Calculations on ordered Sr0.25Ca0.75S (space group P4/mmm) (-0.75% uniaxial strain parallel to [110]) with r2SCAN+D3(BJ) yield a static dielectric constant of 11. Calculations on CsKNb2O6 (space group R3m) with DFT-PBEsol yield a static dielectric constant of 21. Calculations on Tl2PdCl3Br (space group Amm2) (+1.6% uniaxial strain parallel to [001]) with DFT-r2SCAN yield a static dielectric constant of 12. With DFT-r2SCAN, we obtain for CdHgC4N4Se2S2 (space group C2) a static dielectric constant of 6. With DFT-r2SCAN, we obtain for TlSbTeO6 (space group P312) (+2% (0001) biaxial strain) a static dielectric constant of 10. With DFT-PBEsol, we obtain for SrN3Cl (space group P21/m) a static dielectric constant of 8. With DFT-PBEsol, we obtain for AgPbSeF (space group P4/nmm) (-1% biaxial strain in the (001) plane) a static dielectric constant of 58. Calculations on vacancy-ordered double perovskite rubidium hexachlorostannate (space group Fm-3m) (+1% uniaxial strain parallel to [001]) with r2SCAN+D3(BJ) yield a static dielectric constant of 6.